[r2SCAN+rVV10] one Sb atom on suspended single-layer 1H-MoS2 with a vacancy cluster of one Mo plus three nearest-neighbour S atoms, cut from the top face, at its adsorption site for approach from above: shortest Sb-S distance = 2.64 Å